Simulation summary

| Formula | Symmetry | System | Functional | Remark | Result |
|---|---|---|---|---|---|
| Mo | Im-3m | averaged over orientations, single crystal with fully diffuse surfaces | PBEsol + a Boltzmann size-effect model | not checked against measurements | 295 K resistivity of a square nanowire, 5 nm × 5 nm cross-section 16.8 micro-ohm cm; 295 K resistivity of a square nanowire, 10 nm × 10 nm cross-section 11.0 micro-ohm cm; 295 K resistivity of a square nanowire, 20 nm × 20 nm cross-section 8.04 micro-ohm cm; 295 K resistivity of a square nanowire, 50 nm × 50 nm cross-section 6.26 micro-ohm cm |
| AlAu | P21/m | monocrystalline with (011) top facet, current flow in the plane of that facet and normal to [100], zero surface specularity | r2SCAN + a Boltzmann size-effect model | not checked against measurements; its bulk resistivity comes from a calculation that missed its lab check | 295 K resistivity of a square nanowire, 5 nm × 5 nm cross-section 27.5 micro-ohm cm; 295 K resistivity of a square nanowire, 10 nm × 10 nm cross-section 18.6 micro-ohm cm; 295 K resistivity of a square nanowire, 20 nm × 20 nm cross-section 14.0 micro-ohm cm |
| L12 Zn3Nb | - | single-crystalline, (110) top surface, I ∥ [001], specularity parameter p = 0 at all surfaces | r2SCAN + a Boltzmann size-effect model | not checked against measurements; its bulk resistivity comes from a calculation that missed its lab check | 295 K resistivity of a square nanowire, 5 nm × 5 nm cross-section 45.2 micro-ohm cm; 295 K resistivity of a square nanowire, 10 nm × 10 nm cross-section 28.3 micro-ohm cm; 295 K resistivity of a square nanowire, 20 nm × 20 nm cross-section 19.7 micro-ohm cm |
| Be2Nb3 | P4/mbm | single-crystalline, (110) top surface, I ∥ [001], specularity parameter p = 0 at all surfaces | r2SCAN + a Boltzmann size-effect model | not checked against measurements; its bulk resistivity comes from a calculation that missed its lab check | 295 K resistivity of a square nanowire, 5 nm × 5 nm cross-section 38.8 micro-ohm cm; 295 K resistivity of a square nanowire, 10 nm × 10 nm cross-section 33.8 micro-ohm cm; 295 K resistivity of a square nanowire, 20 nm × 20 nm cross-section 31.4 micro-ohm cm |
| Pd2LaSi2 | I4/mmm | single-crystalline, (100) top surface, I ∥ [010], specularity parameter p = 0 at all surfaces | r2SCAN + a Boltzmann size-effect model | not checked against measurements; its bulk resistivity comes from a calculation that missed its lab check | 295 K resistivity of a square nanowire, 5 nm × 5 nm cross-section 59.4 micro-ohm cm; 295 K resistivity of a square nanowire, 10 nm × 10 nm cross-section 42.1 micro-ohm cm; 295 K resistivity of a square nanowire, 20 nm × 20 nm cross-section 33.3 micro-ohm cm |
| InPtLi2 | F-43m | orientation-averaged, single crystal, diffuse surface scattering (p = 0) | r2SCAN + a Boltzmann size-effect model | not checked against measurements; its bulk resistivity comes from a calculation that missed its lab check | 295 K resistivity of a square nanowire, 5 nm × 5 nm cross-section 27.1 micro-ohm cm; 295 K resistivity of a square nanowire, 10 nm × 10 nm cross-section 17.8 micro-ohm cm; 295 K resistivity of a square nanowire, 20 nm × 20 nm cross-section 13.2 micro-ohm cm; 295 K resistivity of a square nanowire, 50 nm × 50 nm cross-section 10.4 micro-ohm cm |
| Au5Sr | P6/mmm | monocrystalline with (10-11) top facet, current flow in the plane of that facet and normal to [-12-10], zero surface specularity | r2SCAN + a Boltzmann size-effect model | not checked against measurements; its bulk resistivity comes from a calculation that missed its lab check | 295 K resistivity of a square nanowire, 5 nm × 5 nm cross-section 46.6 micro-ohm cm; 295 K resistivity of a square nanowire, 10 nm × 10 nm cross-section 30.6 micro-ohm cm; 295 K resistivity of a square nanowire, 20 nm × 20 nm cross-section 22.9 micro-ohm cm |
| Pd2Nb | Immm | single-crystalline, (110) top surface, I ∥ [1-10], specularity parameter p = 0 at all surfaces | r2SCAN + a Boltzmann size-effect model | not checked against measurements; its bulk resistivity comes from a calculation that missed its lab check | 295 K resistivity of a square nanowire, 5 nm × 5 nm cross-section 24.4 micro-ohm cm; 295 K resistivity of a square nanowire, 10 nm × 10 nm cross-section 17.3 micro-ohm cm; 295 K resistivity of a square nanowire, 20 nm × 20 nm cross-section 13.7 micro-ohm cm |